Simulation summary

When Ag2HgSiTeS3 (space group Cm) is calculated with r2SCAN+rVV10 and r2SCAN, the peak center of the strongest Raman line is 172 1/cm, the percent of the area under the Raman spectrum due to the strongest band is 22, the scattering efficiency of the strongest Raman line is 2000 ×10⁻⁹ per cm per sr, the total Raman scattering efficiency is 9100 ×10⁻⁹ per cm per sr and the mean optical dielectric constant is 7.83.

When La3Ir2B2N3 (space group I4/mmm) is calculated with PBEsol with spin–orbit coupling, the superconducting gap Δ is 0.028 meV, the superconducting London penetration depth is 83 nm, the SC coherence length (ξ) is 2400 nm, the γ (with electron-phonon mass enhancement) is 7.7 mJ/(K² mol of formula units), the N(EF) for both spins is 0.24 per eV per atom and the ħΩ_p is 2.8 eV.

We ran r2SCAN+U on MgNi2F6 (space group P-31m) (300 K) and found that its phonon frequency below which 50% of the heat is carried is 93 1/cm and its phonon frequency below which 90% of the heat is carried is 255 1/cm.

We ran HSE06 on positive charge carriers (holes) in Cs3TbF6 (space group Fm-3m) and found that its max. power factor/τ (T = 300 K) is 120 ×10¹⁰ W/(m K² s), its max. power factor/τ (T = 600 K) is 150 ×10¹⁰ W/(m K² s) and its max. power factor/τ (T = 900 K) is 150 ×10¹⁰ W/(m K² s).